Relaxed structures from a DFT study of interstitial Ag at the perfect screw dislocation in ZnS (F-43m)

They can include metastable forms and reference structures, such as a clean host or a free molecule. Learned potentials proposed many of the starting structures, and made any amorphous part.

The defect in the dipole's cell (AgS288Zn288, charge +3, net moment 0.9 μB), relaxed in r2SCAN:
577
Lattice="20.1315 -18.6379 1.9058 19.5898 18.6379 -1.9058 0 0 15.2456" pbc="T T T"
S 13.943 11.987 -0.773
Zn 13.944 9.646 -0.739
Zn 27.158 9.786 -0.703
Zn 24.945 6.662 -0.551
S 18.361 8.896 -0.569
S 24.965 8.985 -0.566
S 22.765 5.844 -0.472
Zn 18.355 6.565 -0.509
Zn 20.554 9.697 -0.515
S 20.555 12.028 -0.456
Zn 16.144 12.756 -0.549
Zn 22.747 12.832 -0.459
S 16.117 15.094 -0.398
Zn 22.755 3.521 -0.333
S 22.716 15.161 -0.27
Zn 18.314 15.887 -0.264
S 1.917 -0.39 0.084
Zn 37.258 0.357 0.072
Zn 4.091 0.429 0.17
Zn 25.134 -2.705 0.34
Zn 11.922 -2.743 0.401
S 8.49 -0.345 0.385
S 4.037 2.749 0.425
S 29.624 -3.465 0.587
Zn 6.226 3.532 0.611
Zn 32.747 3.479 0.671
S 6.221 5.86 0.668
Zn 29.627 -5.833 0.777
S 32.702 5.797 0.795
Zn 8.429 6.593 0.895
Zn 10.625 9.681 0.946
Zn 9.789 -5.748 1.127
S 10.66 2.675 1.072
S 30.461 2.876 1.123
S 12.851 5.77 1.126
Zn 31.819 -2.924 1.247
Zn 10.647 0.349 1.166
Zn 28.24 6.7 1.151
S 15.057 8.867 1.177
S 28.266 9.012 1.184
S 7.582 -6.526 1.31
Zn 12.866 3.435 1.286
Zn 15.054 6.535 1.276
Zn 17.252 9.657 1.326
Zn 23.852 9.747 1.35
S 9.809 -3.419 1.353
S 19.465 5.803 1.409
S 26.058 5.892 1.352
Zn 21.652 6.611 1.428
S 21.662 8.939 1.39
S 17.254 11.991 1.353
S 23.859 12.076 1.432
S 17.282 2.67 1.476
Zn 26.022 3.579 1.483
Zn 19.448 12.787 1.454
Zn 5.308 -2.659 1.597
S 15.13 -0.465 1.59
Zn 30.143 0.713 1.573
S 23.865 2.741 1.587
Zn 19.467 3.475 1.553
S 19.423 15.117 1.622
Zn 17.31 0.343 1.7
Zn 21.608 15.93 1.657
S 21.719 -0.4 1.83
S 28.201 -0.359 1.869
Zn 23.879 0.421 1.856
S 31.886 -0.619 2.022
S 38.356 -0.428 1.952
Zn 0.82 0.391 2.002
Zn 34.026 0.36 2.01
S 19.651 -3.523 2.089
Zn 15.252 -2.769 2.09
Zn 21.831 -2.723 2.127
S 5.196 -0.354 2.056
S 17.561 -15.967 2.328
Zn 19.763 -15.159 2.29
Zn 19.693 -5.85 2.305
S 13.082 -3.557 2.313
S 26.275 -3.469 2.287
Zn 7.361 0.451 2.291
S 19.737 -12.832 2.417
Zn 21.935 -12.036 2.436
S 21.929 -9.704 2.431
Zn 17.517 -8.971 2.449
S 17.505 -6.643 2.356
S 24.115 -6.585 2.381
Zn 28.463 -2.704 2.416
Zn 15.33 -12.075 2.524
Zn 24.126 -8.921 2.503
Zn 26.31 -5.815 2.497
S 33.841 2.646 2.51
S 7.341 2.766 2.527
S 15.316 -9.752 2.578
Zn 13.1 -5.869 2.555
S 28.552 -9.706 2.69
S 30.753 -6.611 2.718
Zn 31.601 6.612 2.743
S 9.539 5.803 2.828
Zn 10.891 -8.894 2.878
Zn 9.542 3.469 2.934
S 11.736 8.891 2.877
S 10.896 -6.567 2.989
S 29.367 5.926 3.032
Zn 11.744 6.554 3.006
S 13.972 11.927 3.046
Zn 32.98 -5.953 3.051
S 32.997 -3.622 3.138
Zn 29.291 3.639 3.076
Zn 13.955 9.601 3.076
Zn 27.156 9.788 3.112
Zn 6.465 -5.765 3.242
S 11.815 -0.523 3.219
S 13.971 2.642 3.223
S 16.161 5.766 3.202
S 18.358 8.896 3.24
S 24.963 8.987 3.247
S 22.762 5.846 3.34
Zn 18.353 6.565 3.301
Zn 24.943 6.664 3.263
Zn 20.551 9.698 3.295
Zn 16.159 12.734 3.264
Zn 35.179 -2.796 3.439
Zn 8.602 -2.614 3.401
Zn 13.986 0.303 3.446
S 27.152 2.788 3.391
Zn 16.164 3.435 3.357
S 20.553 12.029 3.355
Zn 22.745 12.835 3.352
S 16.156 15.066 3.418
S 6.43 -3.433 3.462
S 20.579 2.706 3.478
Zn 22.754 3.523 3.481
S 22.716 15.164 3.542
Zn 18.339 15.883 3.547
S 18.433 -0.429 3.639
Zn 20.608 0.382 3.709
Zn 27.106 0.487 3.745
S 35.126 -0.473 3.847
S 24.987 -0.378 3.792
S 1.93 -0.388 3.881
Zn 37.304 0.359 3.894
S 16.363 -3.549 4.014
Zn 18.54 -2.747 3.973
Zn 4.102 0.431 3.974
S 22.953 -3.494 4.061
S 20.87 -15.927 4.181
Zn 23.061 -15.122 4.24
S 20.804 -6.614 4.222
Zn 11.921 -2.744 4.213
Zn 25.134 -2.704 4.151
S 8.49 -0.345 4.195
S 4.039 2.75 4.234
Zn 16.466 -15.182 4.269
S 23.045 -12.794 4.344
Zn 18.634 -12.066 4.332
Zn 20.818 -8.945 4.33
Zn 16.399 -5.872 4.258
Zn 22.994 -5.826 4.267
S 16.429 -12.859 4.411
S 18.622 -9.737 4.351
S 25.241 -9.679 4.424
S 14.209 -6.65 4.45
S 27.439 -6.577 4.428
S 29.653 -3.451 4.385
Zn 6.228 3.533 4.421
Zn 25.243 -12.013 4.466
Zn 14.213 -8.971 4.499
Zn 32.757 3.472 4.489
S 6.221 5.86 4.479
Zn 27.445 -8.922 4.571
Zn 29.642 -5.817 4.584
S 32.704 5.792 4.612
Zn 8.43 6.591 4.705
S 12.001 -9.703 4.75
Zn 10.625 9.674 4.754
Zn 9.788 -5.748 4.94
S 10.66 2.673 4.884
S 30.481 2.829 4.92
S 12.85 5.766 4.939
Zn 31.86 -2.848 5.008
Zn 10.647 0.348 4.977
Zn 28.242 6.693 4.961
S 15.06 8.854 5.003
S 28.266 9.007 4.994
S 7.58 -6.524 5.123
Zn 12.866 3.431 5.098
Zn 15.055 6.525 5.094
Zn 17.254 9.647 5.142
S 9.808 -3.419 5.165
S 19.462 5.804 5.221
S 26.059 5.889 5.162
Zn 21.649 6.613 5.24
S 21.659 8.941 5.202
Zn 23.849 9.749 5.162
S 17.26 11.979 5.175
S 23.856 12.079 5.245
S 17.28 2.671 5.289
Zn 26.027 3.576 5.295
Zn 19.451 12.783 5.269
Zn 5.308 -2.657 5.408
S 15.129 -0.465 5.402
Zn 30.235 0.65 5.369
S 23.868 2.742 5.399
Zn 19.464 3.477 5.364
S 19.43 15.113 5.443
Zn 17.309 0.344 5.511
Zn 21.613 15.931 5.473
S 21.724 -0.398 5.643
S 28.254 -0.361 5.681
Zn 23.886 0.422 5.671
S 32.001 -0.628 5.782
S 38.414 -0.431 5.757
Zn 0.861 0.397 5.809
Zn 34.102 0.355 5.799
S 19.653 -3.522 5.9
Zn 15.251 -2.769 5.901
Zn 21.832 -2.721 5.939
S 5.199 -0.352 5.866
S 17.573 -15.965 6.144
Zn 19.771 -15.155 6.105
Zn 19.693 -5.849 6.116
S 13.081 -3.558 6.125
S 26.28 -3.469 6.093
Zn 7.364 0.452 6.102
S 19.741 -12.828 6.229
Zn 21.938 -12.033 6.248
S 21.93 -9.702 6.242
S 17.505 -6.643 6.167
S 24.116 -6.584 6.191
Zn 28.473 -2.716 6.208
Zn 15.33 -12.077 6.338
Zn 17.517 -8.971 6.261
Zn 24.127 -8.92 6.314
Zn 26.312 -5.816 6.303
S 33.854 2.638 6.328
S 7.343 2.767 6.338
S 15.317 -9.753 6.391
Zn 13.1 -5.87 6.367
S 28.551 -9.709 6.5
S 30.756 -6.621 6.523
S 9.54 5.805 6.639
Zn 31.6 6.61 6.553
Zn 10.891 -8.896 6.689
Zn 9.544 3.47 6.746
S 11.736 8.893 6.689
S 10.895 -6.569 6.8
Zn 32.991 -5.987 6.841
S 29.371 5.907 6.836
Zn 11.744 6.556 6.818
S 33.032 -3.674 6.885
Zn 29.306 3.615 6.875
Zn 13.952 9.607 6.895
Zn 27.155 9.787 6.92
S 13.965 11.934 6.866
S 11.813 -0.523 7.032
S 13.97 2.642 7.037
S 16.161 5.765 7.022
Zn 6.462 -5.763 7.055
S 22.761 5.847 7.15
Zn 18.353 6.564 7.117
Zn 24.941 6.663 7.072
S 18.359 8.894 7.059
S 24.962 8.986 7.056
Zn 20.551 9.697 7.11
Zn 16.156 12.728 7.078
Zn 35.191 -2.81 7.234
Zn 8.599 -2.613 7.214
S 27.16 2.779 7.199
Zn 16.163 3.434 7.172
S 20.552 12.028 7.173
Zn 22.743 12.835 7.167
S 16.153 15.059 7.231
S 6.427 -3.431 7.276
Zn 13.985 0.303 7.258
S 20.577 2.706 7.288
Zn 22.752 3.524 7.289
S 18.432 -0.429 7.45
S 22.713 15.164 7.361
Zn 18.335 15.879 7.361
Zn 20.606 0.382 7.518
S 35.221 -0.486 7.619
S 25.006 -0.379 7.602
Zn 27.13 0.477 7.552
S 1.943 -0.387 7.7
Zn 37.368 0.363 7.691
S 16.363 -3.55 7.825
Zn 18.54 -2.748 7.785
Zn 4.112 0.434 7.79
S 22.958 -3.492 7.872
S 20.882 -15.922 7.993
S 20.806 -6.613 8.033
Zn 11.92 -2.744 8.024
Zn 25.141 -2.707 7.96
S 8.487 -0.344 8.009
S 4.045 2.753 8.047
Zn 16.473 -15.182 8.085
Zn 23.07 -15.118 8.052
Zn 18.636 -12.064 8.144
Zn 20.819 -8.944 8.141
Zn 16.398 -5.872 8.069
Zn 22.996 -5.825 8.077
S 16.433 -12.858 8.224
S 23.047 -12.791 8.156
S 18.623 -9.735 8.163
S 25.239 -9.681 8.235
S 27.431 -6.586 8.237
S 29.633 -3.48 8.185
Zn 6.233 3.535 8.233
Zn 25.245 -12.013 8.277
Zn 14.212 -8.973 8.311
S 14.208 -6.651 8.261
Zn 32.751 3.471 8.296
S 6.224 5.862 8.29
Zn 27.443 -8.929 8.381
Zn 29.633 -5.838 8.387
S 32.702 5.791 8.423
Zn 8.432 6.594 8.517
S 12 -9.706 8.562
Zn 10.626 9.681 8.565
Zn 9.787 -5.749 8.75
Zn 31.859 -2.927 8.711
S 10.66 2.675 8.696
S 32.032 -0.607 8.78
Zn 10.645 0.349 8.789
S 30.47 2.838 8.753
S 12.85 5.771 8.752
Zn 28.242 6.689 8.761
S 15.056 8.866 8.823
S 28.266 9.004 8.8
S 7.58 -6.525 8.933
Zn 12.866 3.435 8.91
Zn 15.053 6.534 8.91
S 9.807 -3.419 8.976
S 19.464 5.803 9.034
S 26.059 5.887 8.969
S 21.661 8.94 9.014
Zn 17.253 9.651 8.959
Zn 23.85 9.748 8.973
S 17.253 11.984 8.995
Zn 30.217 0.633 9.084
S 17.28 2.67 9.101
Zn 26.026 3.573 9.097
Zn 21.65 6.612 9.052
S 23.858 12.077 9.057
Zn 19.446 12.784 9.086
Zn 5.305 -2.656 9.224
S 15.128 -0.465 9.213
S 23.867 2.74 9.205
Zn 19.465 3.476 9.176
Zn 17.308 0.343 9.323
S 19.417 15.114 9.265
Zn 21.602 15.929 9.29
S 21.723 -0.4 9.449
S 28.265 -0.37 9.516
Zn 34.061 0.333 9.505
Zn 23.884 0.42 9.472
S 38.426 -0.435 9.578
Zn 0.87 0.396 9.627
S 19.653 -3.523 9.711
Zn 15.251 -2.769 9.712
Zn 21.833 -2.723 9.749
S 5.195 -0.351 9.687
Zn 19.779 -15.15 9.917
Zn 19.694 -5.85 9.927
S 13.08 -3.557 9.936
S 26.281 -3.472 9.905
Zn 7.361 0.454 9.918
S 17.586 -15.966 9.956
S 19.743 -12.825 10.041
S 17.505 -6.643 9.978
S 24.115 -6.584 10.003
Zn 28.477 -2.725 10.018
Zn 15.328 -12.078 10.148
Zn 21.94 -12.031 10.06
S 21.93 -9.701 10.053
Zn 17.516 -8.972 10.072
Zn 24.127 -8.92 10.125
Zn 26.311 -5.818 10.114
S 33.835 2.611 10.13
S 15.316 -9.755 10.202
Zn 13.099 -5.869 10.178
S 7.344 2.769 10.151
S 28.553 -9.706 10.312
S 30.75 -6.612 10.335
Zn 31.595 6.615 10.362
Zn 10.89 -8.896 10.499
S 9.542 5.809 10.452
S 11.735 8.905 10.502
S 10.895 -6.568 10.61
Zn 32.973 -5.937 10.64
Zn 9.544 3.474 10.558
S 29.364 5.923 10.646
Zn 11.746 6.565 10.63
S 32.988 -3.602 10.662
Zn 29.289 3.633 10.685
Zn 13.943 9.644 10.704
Zn 27.158 9.785 10.728
S 13.941 11.983 10.676
S 11.813 -0.522 10.843
S 13.971 2.644 10.848
S 16.162 5.767 10.833
Zn 6.463 -5.764 10.865
Zn 18.354 6.564 10.929
Zn 24.944 6.661 10.88
S 18.361 8.895 10.871
S 24.965 8.984 10.866
Zn 20.553 9.696 10.922
Zn 16.144 12.747 10.891
Zn 35.174 -2.809 11.028
Zn 8.6 -2.613 11.026
S 27.148 2.782 11.007
Zn 16.164 3.436 10.983
S 22.763 5.845 10.96
S 20.554 12.027 10.984
Zn 22.745 12.833 10.978
S 16.113 15.083 11.048
S 6.428 -3.432 11.088
Zn 13.985 0.305 11.07
S 20.579 2.705 11.098
Zn 22.753 3.521 11.098
S 22.713 15.161 11.171
Zn 18.308 15.883 11.176
S 18.432 -0.431 11.26
Zn 20.607 0.38 11.327
S 35.167 -0.477 11.37
S 24.988 -0.382 11.407
Zn 27.104 0.483 11.355
S 1.928 -0.389 11.529
Zn 37.337 0.36 11.481
S 16.363 -3.55 11.636
Zn 18.54 -2.749 11.595
Zn 4.1 0.431 11.609
S 22.956 -3.495 11.683
S 20.885 -15.923 11.806
S 20.804 -6.615 11.845
Zn 11.921 -2.742 11.835
Zn 25.139 -2.709 11.77
S 8.488 -0.344 11.822
Zn 16.457 -15.197 11.888
Zn 23.073 -15.117 11.864
Zn 16.399 -5.872 11.881
Zn 22.994 -5.828 11.889
S 4.042 2.751 11.861
S 16.427 -12.87 12.033
S 23.049 -12.79 11.967
Zn 18.63 -12.07 11.954
S 18.621 -9.74 11.974
S 25.24 -9.68 12.047
Zn 20.817 -8.947 11.953
S 27.429 -6.583 12.05
S 29.622 -3.472 12.004
Zn 6.23 3.535 12.046
Zn 25.246 -12.012 12.089
Zn 14.212 -8.971 12.121
S 14.209 -6.649 12.072
Zn 32.734 3.477 12.092
S 6.224 5.862 12.103
Zn 27.444 -8.927 12.193
Zn 29.63 -5.833 12.202
S 32.699 5.797 12.23
Zn 8.432 6.597 12.329
S 11.999 -9.701 12.372
Zn 10.627 9.69 12.379
Zn 31.828 -2.85 12.499
S 31.983 -0.498 12.486
S 10.661 2.677 12.508
Zn 9.788 -5.749 12.561
Zn 10.646 0.351 12.6
S 30.449 2.887 12.57
S 12.851 5.775 12.562
Zn 28.241 6.696 12.576
S 15.054 8.877 12.623
S 28.266 9.009 12.613
S 7.582 -6.527 12.743
Zn 12.866 3.438 12.721
Zn 15.053 6.543 12.716
S 9.808 -3.42 12.787
S 19.467 5.802 12.845
S 26.059 5.889 12.781
S 21.664 8.938 12.825
Zn 17.252 9.659 12.766
Zn 23.854 9.746 12.783
S 17.249 11.993 12.799
Zn 30.134 0.693 12.887
S 17.282 2.669 12.912
Zn 26.022 3.577 12.909
Zn 21.653 6.61 12.863
S 23.861 12.075 12.867
Zn 19.445 12.786 12.893
Zn 5.305 -2.658 13.035
S 15.13 -0.465 13.024
S 23.864 2.74 13.017
Zn 19.467 3.474 12.987
Zn 17.31 0.342 13.134
S 19.412 15.117 13.066
Zn 21.6 15.928 13.096
S 21.717 -0.401 13.26
S 28.218 -0.367 13.317
Zn 23.876 0.42 13.282
Zn 34.101 0.393 13.261
S 38.358 -0.431 13.4
Zn 0.821 0.389 13.445
S 19.652 -3.524 13.522
Zn 15.252 -2.769 13.524
S 5.194 -0.354 13.499
Zn 21.832 -2.724 13.561
Zn 19.773 -15.154 13.724
Zn 19.693 -5.851 13.739
S 13.081 -3.557 13.747
S 26.276 -3.472 13.721
Zn 7.36 0.453 13.729
S 17.576 -15.969 13.762
S 17.505 -6.644 13.79
S 24.113 -6.586 13.815
Zn 28.466 -2.717 13.836
S 19.74 -12.829 13.851
Zn 21.938 -12.034 13.87
S 21.929 -9.703 13.865
Zn 17.516 -8.972 13.883
Zn 24.126 -8.921 13.937
Zn 26.309 -5.819 13.928
S 33.837 2.639 13.927
Zn 15.327 -12.077 13.955
S 15.316 -9.754 14.012
Zn 13.1 -5.868 13.989
S 7.342 2.768 13.963
S 28.554 -9.702 14.124
S 30.747 -6.599 14.151
Zn 31.595 6.616 14.173
Zn 10.89 -8.894 14.311
S 9.541 5.809 14.263
S 11.736 8.905 14.312
S 10.895 -6.567 14.422
Zn 9.543 3.474 14.369
Zn 11.745 6.565 14.441
Zn 32.957 -5.888 14.461
S 32.929 -3.526 14.514
Zn 29.278 3.649 14.507
S 29.361 5.936 14.466
S 16.163 5.767 14.637
Zn 6.466 -5.766 14.675
S 11.815 -0.522 14.654
S 13.972 2.644 14.658
Zn 8.602 -2.614 14.835
S 27.143 2.791 14.822
Zn 16.165 3.436 14.792
S 6.431 -3.434 14.897
Zn 35.143 -2.78 14.856
Ag 31.857 -0.519 14.875
Zn 13.986 0.305 14.88
S 20.58 2.704 14.911
S 18.433 -0.43 15.072
Zn 20.607 0.38 15.141
S 24.975 -0.38 15.219
S 35.041 -0.446 15.237
Zn 27.09 0.492 15.171
S 16.363 -3.55 15.447
Zn 18.54 -2.748 15.407
S 22.953 -3.495 15.495
S 20.871 -15.928 15.617
Zn 16.465 -15.181 15.695
Zn 23.062 -15.123 15.675
S 20.804 -6.615 15.657
Zn 16.399 -5.872 15.692
Zn 22.994 -5.827 15.701
S 16.428 -12.859 15.842
S 23.045 -12.795 15.778
Zn 18.633 -12.066 15.765
S 18.622 -9.738 15.785
Zn 20.818 -8.946 15.764
Zn 25.242 -12.015 15.9
S 25.238 -9.682 15.858
Zn 14.213 -8.971 15.932
S 14.209 -6.649 15.883
S 27.428 -6.583 15.864
Zn 27.442 -8.928 16.006
S 12 -9.7 16.184
